DFT results

Within r²SCAN+rVV10, a surface Zn atom (bonded to 3 O, and to Cl of the adsorbate; 1.7 Å below the adsorbate-free surface's top heavy atom) beside reacted BCl3 (split into BCl2 (on O and Zn) and Cl (on Ga)) on bare amorphous InGaZnO4 (coverage 0.86 per nm²) (remark: one small patch, and a learned potential made the glass; other products may be lower) is found to have a smallest bonded Zn–O distance of 1.90 angstrom, a max. Zn-O bond distance of 1.98 angstrom and a Zn–Cl bond length to the adsorbate of 2.52 angstrom. A surface Zn atom (bonded to 4 O; 1.3 Å below the adsorbate-free surface's top heavy atom; one of 2 alike) beside reacted HBr (split into Br (on Zn) and H (on O)) on hydroxyl-covered wurtzite-type ZnO(0001) bearing 5.6 bridge-bonded OH groups per square nanometer (at a coverage of 0.92/nm²) was studied in r²SCAN+rVV10 (remark: the slab has an unscreened polarization field; other products may be lower), where its smallest bonded Zn–O distance equals 1.94 angstrom and its max. Zn-O bond distance equals 2.09 angstrom.